DFT (PBEsol) gives Ru5Al6 (Immm) (remark: without LO-TO splitting) a highest phonon wavenumber at q = 0 (without LO–TO splitting) of 363 cm-1. DFT (PBEsol) gives Gd2NiZn3 (Pmm2) (+0.75% uniaxial strain along [010]) a maximum first-shell Ni–neighbour separation r_max of 2.508 Å and an average Poisson strain of -0.297 %. HISS predicts that CuSnBi (R-3m) (at 6 GPa) has a theoretical E_gap of 0.00 eV. MACE-MPA-0 (machine-learned potential) gives YLuC3N6 (R3) a bulk modulus B0 of 90 GPa.